Calculated properties

bare ruthenium(0001) versus amorphous SiO$_{2}$, OH coverage 4.1 nm⁻², initial uptake of bis(ethylcyclopentadienyl)ruthenium after the inhibitor acetic acid (100 Pa; a full layer wherever it stays), P$_{prec}$ = 10 Pa
functional: transition-state theory on optB88-vdW//r2SCAN+rVV10 (no better than guessing on published processes)
remark: r2SCAN+rVV10 missed its lab check on sticking probabilities; first steps on ideal surfaces, not a film's selectivity; one patch of a glass that a learned potential made; the slab has a lower form; this approach missed its lab check on selectivity; uptake on Ru(0001) is rough
orders of magnitude by which uptake on Ru(0001) is faster than on SiO$_{2}$ at 150 °C: -13.7